Computed values

| compound | space group | theory | lanthanum electric field gradient (Vzz) [×10²¹ V/m²] | EFG asymmetry (La) | magnitude of e²qQ/h at the La site [MHz] | position of the highest-frequency peak in the lanthanum NQR spectrum [MHz] | silver electric field gradient (Vzz) [×10²¹ V/m²] | EFG asymmetry (Ag) |
|---|---|---|---|---|---|---|---|---|
| La2AgZn4Ge3 | P-4m2 | r²SCAN | -6.29 | 0.63 | 31.3 | 6.43 | -9.44 | 0.00 |